Simulation summary

Mo3ReS8 (space group P-6m2) (at 1.5 GPa) was studied in PBE+D3(BJ), where its DOS within ~0.4 eV of E_F equals 0.248 states/eV per atom.

Fe9Pt2Ge (space group Cmmm) (-1% uniaxial strain along [100]) was studied in DFT-PBE, where its longest Pt–neighbour distance in the first coordination sphere equals 2.653 Å and its average strain perpendicular to the loading direction equals 0.379 %.